Calculated properties

With LDA, we obtain for trigonal Ge2SbInS5 in P3m1 (remark: doubtful) an average electron effective mass of 0.73 mₑ. With r2SCAN+rVV10, we obtain for rhombohedral LiAgCl2 in R-3m (-3% axial strain along [0001] at fixed cross-section) an average electron effective mass of 0.40 mₑ. With GLLB-SC, we obtain for monoclinic ordered In0.5Al0.5Se in Cm (-1% uniaxial deformation along [100]) (remark: doubtful) an average electron effective mass of 0.28 mₑ. Calculations on triclinic Hf2ZrSnO8 in P1 with r2SCAN yield an average electron effective mass of 1.36 mₑ. Calculations on cubic KSrHfBiO6 in F-43m (+2.25% (001) biaxial strain) with r2SCAN (remark: doubtful) yield an average electron effective mass of 0.35 mₑ. With rVV10, we obtain for MnBr2 in C2/m (+0.8% biaxial strain in the (001) plane) (remark: doubtful) an average electron effective mass of 2.00 mₑ. Calculations on monoclinic ordered Cd0.25Zn0.75Se0.5Te0.5 in Pm (+2.4% (001) biaxial strain) with PBEsol yield an average electron effective mass of 0.06 mₑ. Calculations on trigonal LaIn2N3 in P-3m1 with r2SCAN+rVV10+SOC yield an average electron effective mass of 0.16 mₑ. Calculations on rhombohedral ordered AlP0.5As0.5 in R3m (-3% (0001) biaxial strain) with PBE yield an average electron effective mass of 0.32 mₑ. With PBE+D3(BJ), we obtain for triclinic ordered BeI1.25Br0.75 in P1 an average electron effective mass of 0.91 mₑ. With LDA, we obtain for vacancy-ordered double perovskite cesium tellurium chloride (-2.4% uniaxial deformation along [110]) (remark: doubtful) an average electron effective mass of 0.67 mₑ. Calculations on CaSrSn2O6 in Pmm2 with PBE yield an average electron effective mass of 0.20 mₑ. With PBE, we obtain for B3NP2 in P3m1 (+1.5% uniaxial strain along [11-20]) an average electron effective mass of 0.29 mₑ. Calculations on monoclinic Cd4HfSnO8 in P2/m with SCAN yield an average electron effective mass of 0.21 mₑ. Calculations on In2Ga3P5 in C2 with vdW-DF yield an average electron effective mass of 0.05 mₑ. Calculations on monoclinic GeSi2N4 in Pm (-3% axial strain along [001] at fixed cross-section) with GFN1-xTB (tight binding) yield an average electron effective mass of 0.83 mₑ. With PBE, we obtain for monoclinic WGePbO6 in P2 an average electron effective mass of 1.44 mₑ. With PBEsol, we obtain for rhombohedral GaVC2 in R3m (lattice parameters set to AlVC2 values) (remark: doubtful: the result may have an error that comes from the set-up or the analysis) an average electron effective mass of 0.61 mₑ. With PBE, we obtain for tetragonal B2S2Te in I41md an average electron effective mass of 0.95 mₑ. With optB88-vdW, we obtain for chalcopyrite silver indium sulfide in I-42d (remark: doubtful: the gap is so narrow that the bands may be inverted) an average electron effective mass of 0.07 mₑ. With PBE, we obtain for triclinic lithium orthogermanate (Li4GeO4) in P-1 an average electron effective mass of 0.59 mₑ. Calculations on cubic indium fluoride (InF3) in Pm-3m (under biaxial strain of -3.6% in the (001) plane, other dimensions fixed) with LDA yield an average electron effective mass of 0.42 mₑ. Calculations on Y2Sc2InGa2N7 in Imm2 (+1% biaxial strain in the (010) plane) with r2SCAN (remark: doubtful) yield an average electron effective mass of 0.40 mₑ. With PBE, we obtain for orthorhombic ZnGeN2 in Pna21 (-1% biaxial strain in the (001) plane) an average electron effective mass of 0.18 mₑ.